DFT results

Formula, Space group, Functional, Result
LiPaO3, "Pm-3m, no. 221", r2SCAN, bulk modulus B_0 144 GPa
Mn7Hg2Al10, "P4/nmm, no. 129", r2SCAN, largest site-resolved magnetic moment 3.19 Bohr magnetons; saturation magnetic polarisation J_s 0.00 T; unsigned degree of spin polarisation at E_F 0.0 %; magnetic energy difference ΔE = E_other − E_FM (lowest-energy other order) -34.8 meV per magnetic atom
RbSnI2Cl, "Pnma, no. 62", HSE06, net magnetic moment μ 0.00 Bohr magnetons per atom
MgAlBO4, Pnma, r2SCAN, computed minimum direct band gap 7.33 eV